DFT results

Cr_1 on W(110) was studied in r2SCAN+rVV10 (remark: this method missed its lab check on metal adatoms; functionals disagree on its spin), where its adatom adsorption energy, E_ads = E(slab+atom) − E(slab) − E(atom) equals -3.328 eV.

a single Mo adatom on monolayer WS2 under 3% of biaxial tension was studied in r2SCAN+rVV10 (remark: this method missed its lab check on metal adatoms; the adatom is metastable, as it's lower once it enters or rearranges the surface), where its adatom adsorption energy, E_ads = E(slab+atom) − E(slab) − E(atom) equals -1.756 eV.

Within r2SCAN+rVV10, a single manganese adatom on tantalum (110) subjected to 1.5% in-plane biaxial compression (remark: this method missed its lab check on metal adatoms) is found to have an adatom adsorption energy, E_ads = E(slab+atom) − E(slab) − E(atom) of -3.490 eV.

Nb_1 on Mo(100) was studied in r2SCAN+rVV10 (remark: this method missed its lab check on metal adatoms; the slab's magnetism may be an artefact), where its adatom adsorption energy, E_ads = E(slab+atom) − E(slab) − E(atom) equals -6.787 eV.

Co_1 on Mg(0001) was studied in PBEsol (remark: the same calculation in r2SCAN+rVV10 missed its lab check on metal adatoms), where its adatom adsorption energy, E_ads = E(slab+atom) − E(slab) − E(atom) equals -2.883 eV.

one Au atom adsorbed on the Rh(111) slab with an applied equibiaxial tensile strain of 1.5% was studied in r2SCAN+rVV10 (remark: this method missed its lab check on metal adatoms; the slab's magnetism may be an artefact), where its adatom adsorption energy, E_ads = E(slab+atom) − E(slab) − E(atom) equals -3.495 eV.

an isolated Sb atom adsorbed on the basal plane of single-layer 1T-PtSe2 was studied in HSE06+D3(BJ)//r2SCAN+rVV10 (remark: not checked against measurements), where its adatom adsorption energy, E_ads = E(slab+atom) − E(slab) − E(atom) equals -1.400 eV.

Within RPBE, a single Ge adatom on Pd(111) (remark: not checked against measurements; the slab's magnetism may be an artefact) is found to have an adatom adsorption energy, E_ads = E(slab+atom) − E(slab) − E(atom) of -4.716 eV.

Within PBEsol, Ga_1 on Zn(0001) (remark: the same calculation in r2SCAN+rVV10 missed its lab check on metal adatoms) is found to have an adatom adsorption energy, E_ads = E(slab+atom) − E(slab) − E(atom) of -2.102 eV.

a single gold adatom on copper (100) subjected to 3% in-plane biaxial compression was studied in r2SCAN+rVV10 (remark: this method missed its lab check on metal adatoms), where its adatom adsorption energy, E_ads = E(slab+atom) − E(slab) − E(atom) equals -3.772 eV.

Within r2SCAN+rVV10, a single nickel adatom on silver (111) subjected to 3% in-plane biaxial compression (remark: this method missed its lab check on metal adatoms) is found to have an adatom adsorption energy, E_ads = E(slab+atom) − E(slab) − E(atom) of -2.474 eV.

Within PBEsol, a single Ge adatom on monolayer 1T-SnS2 (remark: not checked against measurements) is found to have an adatom adsorption energy, E_ads = E(slab+atom) − E(slab) − E(atom) of -3.112 eV.